{"formula": "Ta₂NbP", "case": "slab model of the (010) surface, slab thickness of about 14 Å, indexed in the ordered cell, Nb atoms nearest the surface replaced with V", "xc": "HSE03", "calculated band gap [eV]": 0.00}
{"formula": "tetragonal Ho₂SbO₂", "sg": "I4/mmm, no. 139", "xc": "mBEEF", "net moment [μB/atom]": 1.58}
{"formula": "orthorhombic CuGe₃As₄", "sg": "Pmn2₁, no. 31", "case": "phosphorus atom occupying an arsenic lattice site (P_As) (site 1 of 3), 1/16 substitution", "xc": "PET-MAD-S 1.6 (machine-learned potential)", "remark": "doubtful: it relaxed to a cell whose proportions differ from the given one's by over 8%", "substitution energy [eV]": -0.10}
{"formula": "orthorhombic Ir₂Pt", "sg": "Cmcm, no. 63", "case": "(001) slab, 9.6 Å slab", "xc": "PBEsol", "density of states within about 0.2 eV of the Fermi level [states/eV per atom]": 1.347}
{"formula": "Pt5S4Se3Te3", "sg": "P3m1", "xc": "r2SCAN+D3(BJ)", "lattice constant a [Å]": 3.758, "lattice constant c [Å]": 25.72}
{"formula": "hexagonal Zr₄SnPN₂", "sg": "P6̄m2, no. 187", "case": "neutral tin monovacancy (V_Sn), 32-atom supercell", "xc": "PBEsol", "density of states within about 0.4 eV of the Fermi level [states/eV per atom]": 0.402}
{"formula": "ScTe2", "sg": "C2/m", "case": "In substituting for Sc, 1 in 10", "xc": "r2SCAN", "remark": "doubtful: the cells may differ in a second way, such as a distortion that only some of them made, so their differences needn't come from the stated change", "lattice constant a [Å]": 7.644, "lattice constant b [Å]": 14.01, "lattice constant c [Å]": 4.133, "mean distance from the doped site to its 8 nearest neighbours [Å]": 3.258, "change in volume per atom [%]": 4.409}
{"formula": "rhombohedral NbCo₃", "sg": "R3̄m, no. 166", "xc": "PBEsol", "lowest optical phonon at the zone centre (negative if imaginary) [cm⁻¹]": 133.4}